Computed values

Ga2Pd8Te [P4/mmm]
functional: r²SCAN
magnetization M: 0.00 Bohr magnetons per atom

Zr2GaN [P63/mmc]
functional: r²SCAN
magnetization M: 0.00 Bohr magnetons per atom

Au2PdLiO4 [C2/m]
functional: r²SCAN
magnetization M: 0.00 Bohr magnetons per atom

TiCa16Ge15O48 [P-1]
functional: r2SCANh
magnetization M: 0.00 Bohr magnetons per atom

Mo2Cu3O10 [P21/c]
functional: r²SCAN
remark: the magnetic order is undecided
magnetization M: 0.07 Bohr magnetons per atom

PdPr2O4 [Cmce]
functional: r²SCAN
remark: 4f moments left out
magnetization M: 0.00 Bohr magnetons per atom

AlSc3O6 [Ia-3]
functional: r²SCAN
magnetization M: 0.00 Bohr magnetons per atom

Ag2ZnIn2S5 [Cm]
functional: HSE06
magnetization M: 0.00 Bohr magnetons per atom

Ni2GdGe2 [I4/mmm]
functional: r²SCAN
magnetization M: 0.00 Bohr magnetons per atom

Os2Bi5O12 [C2/m]
functional: r2SCAN+rVV10
magnetization M: 0.00 Bohr magnetons per atom

CaAs2F12 [P-4m2]
functional: HSE06+D3
magnetization M: 0.00 Bohr magnetons per atom

PbCsIBr2 [Pnma]
functional: r2SCAN+rVV10
magnetization M: 0.00 Bohr magnetons per atom